r²SCAN molecular dynamics gives one impact of a neutral 25 eV Ar atom on initially clean Si(100)-p(2×2) buckled-dimer surface with F at a coverage of 13.5 × 10¹⁴ cm⁻² (incident along the normal, aimed at a point 0.1 Å from the middle of the widest gap between the top atoms, on a line that passes 1.44 Å from F 0.5 Å below the top and 0.89 Å from Si 3.5 Å below the top, slab at 0 K) (remark: not checked against measurements; one trajectory, not a mean) a θ_scat of reflected Ar (measured from the incident direction) of 179 °.